Calculated properties

a free-standing (011) film of 8 cation layers cut from polar orthorhombic (Pca21) HfO2, polar axis c, 1×2 cell, with 1 × (OH⁻ added on the positive face and H⁺ added on the negative face) per 74 Å² cell; LDA on r2SCAN+rVV10 geometries (remark: not checked against measurements; sensitive to the arrangement of H); vacuum level (VL) offset of the +P face with respect to the −P face: -0.36 eV
unsupported 6-cation-layer (100) slab cleaved from ferroelectric o-Hf0.5Zr0.5O2 (Pca21), polar axis: c, ordering: alternate Hf and Zr planes, adsorbate loading per face: 2 NH3 per 26 Å²; r2SCAN+rVV10 (remark: not checked against measurements; sensitive to the arrangement of H); vacuum level (VL) offset of the +P face with respect to the −P face: -0.31 eV